r2SCAN+rVV10 predicts that a (100) slab of BiAlSr2O6 (I4/m) (8.3 Å film) has a valence band maximum below the vacuum level of 5.89 eV. r2SCAN gives the (110) surface of SnS2 (I-42d) (8.1 Å film) a valence band maximum below the vacuum level of 6.77 eV. In experiments on SnS2 (P-3m1), the ionisation energy is 6.44 eV (single crystal, 300 K, slight surface contamination, possible band bending, XPS). HSE06 gives Ge4S2SeTe (R3m) a computed energy gap of 0.62 eV. HSE06 gives Ni8PtPdCo2 (C2/m) (remark: doubtful) an average volume per atom of 12.1 A^3/atom. HSE06 predicts that CrTi2Hf2N4 (Cm) has a total magnetic moment per atom of 0.15 μ_B/atom. TASK predicts that a (010) film of GaAlN2 (about 8 Å thick, with B for the outermost Ga) has a valence band maximum below the vacuum level of 5.03 eV. r2SCAN+rVV10 predicts that Pb replacing In (site 6 of 6) in In6P2AsSb3 (Pmm2) (1 in 12) has a ΔE_sub of 1.23 eV. HSE06 gives In5YLa4 (P4/mmm) a computed energy gap of 0.00 eV.